Formula & Symmetry & System & Theory & Remark & Result \\
\hline
nickel monosilicide & Pnma, no. 62 & Ni-site Sc (Sc$_{\mathrm{Ni}}$) & PBEsol on r²SCAN geometries & not checked against measurements & solution energy (against bulk Sc and bulk Ni) 2.16 eV \\
(EtCp)Rh(CO)2 + HCOOH gas-phase protolysis to Rh(HCOO)(CO)$_2$ + EtCpH & - & EtCpH: 1-ethylcyclopentadiene & ωB97M-V//ωB97X-D3(BJ) & this method missed its lab check on transition metals' reaction enthalpies & reaction enthalpy at 298 K 66.3 kJ/mol; Gibbs energy of reaction at 100 °C and 1 bar 64.3 kJ/mol; Gibbs energy of reaction at 200 °C and 1 bar 63.4 kJ/mol; Gibbs energy of reaction at 300 °C and 1 bar 62.4 kJ/mol; Gibbs energy of reaction at 400 °C and 1 bar 61.3 kJ/mol \\
otherwise clean InAs(001)-β2(2×4) & - & reaction C2H5* → C2H5(g) (desorption of a radical) at a surface As atom, a neighbouring As bears nothing, the dimer is a top one, 2.96 nm² cell & RPBE//r²SCAN+rVV10 & not checked against measurements & desorption energy 1.08 eV \\
zinc-blende ZnS & F-43m & interstitial H, charge -1, C2v symmetry, local vibrational mode: the 3rd highest of 3, a bend or wag of H across its bonds to Zn and Zn & r²SCAN & - & harmonic wavenumber 830 cm-1; harmonic wavenumber (64-site cell, one k-point) 837 cm-1; harmonic wavenumber (D in place of the defect's H) 598 cm-1 \\
rutile germanium dioxide & - & As–Si complex (As$_{\mathrm{Ge}}$–Si$_{\mathrm{Ge}}$), in its lowest form at each charge & r²SCAN & not checked against measurements & relaxation volume (charge -1, Fermi level at the valence band top) 6.0 Å³; relaxation volume (charge -1, Fermi level at the conduction band bottom) -2.2 Å³; slope of the formation energy with tensile biaxial strain in the (001) plane (charge -1, Fermi level at the valence band top) -80 meV/%; slope of the formation energy with tensile strain under uniaxial stress along [100] (charge -1, Fermi level at the valence band top) -21 meV/% \\
bare (111)-oriented iridium surface & - & N atom (bonded to H and 2 C, and to Ir of the surface) of intact adsorbed HNEtMe, coverage 0.98 per nm² & r²SCAN ΔSCF on r²SCAN+rVV10 geometries & its lab check passed, but had no case like this & core-level N 1s binding energy (from the Fermi level, calibrated to one measured line) 399.73 eV \\
SiH$_3$Cl* dissociation to SiH$_2$Cl* and H* on C$_6$H$_6$-precovered (1.7 nm⁻²), Si-terminated C54-TiSi$_2$(111) & - & 1.82 nm² cell & r²SCAN+rVV10//rev-vdW-DF2 & the same calculation in rev-vdW-DF2 missed its lab check on clean surfaces' barriers & reverse activation barrier from the separately adsorbed products 0.53 eV; energy of the transition state relative to the gas-phase reactant -0.49 eV \\
hydroxylated anatase TiO2(001), with 4.7 terminal OH per nm² & - & C atom (in C11H18OTi; bonded to 3 C and Ti; one of 5 alike) of the adsorbed product of the step O-H* + O-Ti(C5Me5)(OMe)2* → (O)2Ti(C5Me5)(OMe)* + MeOH (earlier: Ti(C5Me5)(OMe)3 binds at O-H and loses OMe as MeOH), coverage 0.78 per nm² & HSE06 ΔSCF on r²SCAN+rVV10 geometries & its lab check passed, but had no case like this; the real surface's full reconstruction is left out; the product may have lower forms & core-level C 1s binding energy (from the vacuum level of the adsorbate-free surface, calibrated to one measured line) 290.03 eV \\